Calculated properties

TiPtZnIn [F-43m] by HSE (remark: without LO-TO splitting) → highest-frequency Γ mode without LO–TO splitting 190 1/cm
InLiAs [P-3m1, no. 164] by B1WC → computed band gap 0.64 eV
ZnPdRhCd [F-43m, no. 216] by HSE → density of electronic states g(E) within roughly 0.2 eV on either side of the Fermi level 0.149 states/eV per atom
Al$_2$InP$_3$ [Imm2, no. 44], at 1 GPa by r²SCAN → atomic volume 21.8 A^3/atom
In$_2$YBa [P4/mmm, no. 123] by HSE → computed band gap 0.00 eV
ordered Mg$_{0.5}$Cd$_{0.25}$Zn$_{0.25}$Se [P-4m2, no. 115] by r²SCAN → calculated density 4.333 g cm⁻³, average distance from each atom to its closest neighbor 2.545 angstrom, cell parameter a 4.182 angstrom, c-axis lattice parameter 11.88 angstrom, mean bond length between the Se site and its 4 nearest neighbours 2.566 angstrom
HgZn3SeTe3 [Pmm2] by r2SCAN+D3(BJ)-ATM (remark: doubtful) → orientationally averaged electronic relative permittivity ε$_r$,∞ 8.672, polarization-averaged long-wavelength refractive index 2.945
Pb6CdSe7 [I4/mmm] by GFN1-xTB (tight binding) → bulk modulus B 81 GPa
NaAgLiRhH6 [F-43m] by r²SCAN → formation energy from the elements -0.24 eV per atom
HfRuI6 [P-31m], +0.75% biaxial strain in the (0001) plane by HSE06+D3 → cell parameter a 7.412 angstrom, c-axis lattice parameter 6.464 angstrom, calculated density 5.620 g cm⁻³, average distance from each atom to its closest neighbor 2.727 angstrom, smallest first-neighbour distance of ruthenium 2.714 angstrom, d$_{max}$ from Ru to its first coordination shell 2.714 angstrom
AlZn$_2$Pt [P6$_3$/mmc, no. 194] by r²SCAN → phonon-limited in-plane resistivity ρ$_{ab}$ at 300 K 7.446 μΩ cm, c-axis electron-phonon resistivity at 300 K 17.64 μΩ cm, electron-phonon coupling constant λ 0.314, electron MFP at 300 K 15.44 nm
InS [R3m], -3.6% biaxial strain in the (0001) plane by rev-vdW-DF2 → total energy per atom referenced to zero strain 21.19 meV per atom, half-trace of the in-plane stress tensor (compression negative) -3.651 GPa
Sn3Si5 [R3m], on the lattice of Ge3Si5 by LDA → density of electronic states g(E) within roughly 0.2 eV on either side of the Fermi level 0.217 states/eV per atom
ZnCu$_2$SiSe$_2$Te$_2$ [Fmm2, no. 42], ε_[001] = +1%, uniaxial by r²SCAN → cell parameter a 8.062 angstrom, b 8.188 angstrom, c-axis lattice parameter 11.57 angstrom, calculated density 5.511 g cm⁻³, average distance from each atom to its closest neighbor 2.433 angstrom, smallest first-neighbour distance of copper 2.416 angstrom
In$_2$TlCsBr$_4$ [P2/m, no. 10], lattice fixed to that of CsTlIn$_2$I$_4$ by r²SCAN → average distance from each atom to its closest neighbor 3.549 angstrom, mean bond length between the Br site and its 6 nearest neighbours 3.608 angstrom
Heusler Co$_2$MnGe, ε_[111] = -0.8%, uniaxial by LAK → net spin moment 1.27 μB/atom; vs lab value: unstrained Co2MnGe (Heusler, Fm-3m): saturation moment per atom = 1.23 μB
ZrSrP$_2$O$_8$ [C2/m, no. 12] by r²SCAN → orientationally averaged electronic relative permittivity ε$_r$,∞ 2.900, polarization-averaged long-wavelength refractive index 1.703
MgSrOTe [P6$_3$mc, no. 186] by vdW-DF2 → hole effective mass m$_h$* harmonically averaged over directions 0.505 mₑ, G$_{Hill}$ 23.05 GPa, aggregate Young's modulus Y (VRH) 58.70 GPa, C$_{11}$ 76.35 GPa, C$_{12}$ 31.33 GPa
W$_3$TaB$_4$ [Pmm2, no. 25] by r²SCAN → density of electronic states g(E) within roughly 0.2 eV on either side of the Fermi level 0.338 states/eV per atom
Cd2Zn4TeSSe4 [P1, no. 1] by PET-OMAD-S (machine-learned potential) → elastic Debye temperature θ$_D$ 234.1 K
Ca2AgIn [Fm-3m] by SevenNet-0 (machine-learned potential) (remark: without LO-TO splitting) → highest-frequency Γ mode without LO–TO splitting 157 1/cm
carbon disulfide (CS$_2$) [R-3c, no. 167], at 4 GPa by B3PW91 → computed band gap 3.35 eV
ZrHf$_2$S$_2$Te$_4$ [C2/m, no. 12] by r²SCAN → density of electronic states g(E) within roughly 0.4 eV on either side of the Fermi level 0.177 states/eV per atom
rubidium aluminate (RbAlO$_2$) [I-42d, no. 122] by GGA-PBEsol (remark: without LO-TO splitting) → highest-frequency Γ mode without LO–TO splitting 864 1/cm
Ga$_2$Si$_2$O$_7$ [Fd-3m, no. 227] by HSE → formation energy from the elements -2.22 eV per atom
CsCuAlF6 [C2], on the lattice of CsAgAlF6 by r²SCAN → average distance from each atom to its closest neighbor 1.983 angstrom
CoZr$_3$ [Cmcm, no. 63], +1.5% shear, axes [010] and [001] by PET-OMAD-S (machine-learned potential) → lowest zone-centre optic mode frequency (negative when imaginary) 77.29 1/cm
ordered AlP$_{0.875}$As$_{0.125}$ [P3m1, no. 156] by PET-OMat-S (machine-learned potential) → atomic volume 21.2 A^3/atom
RhKCs$_2$Cl$_6$ [Fm-3m, no. 225] by HSE → computed band gap 3.28 eV
RuAsP [Pmn2$_1$, no. 31] by rev-vdW-DF2 → effective mass of electrons 0.73 mₑ
ordered Cd$_2$SnSe$_{0.5}$Te$_{2.5}$ [P3m1, no. 156] by rSCAN → density of electronic states g(E) within roughly 0.4 eV on either side of the Fermi level 0.159 states/eV per atom
AlGa$_6$AsSb$_6$ [Imm2, no. 44], ε_[100] = -1%, uniaxial by GGA-PBEsol → lowest zone-centre optic mode frequency (negative when imaginary) 37.67 1/cm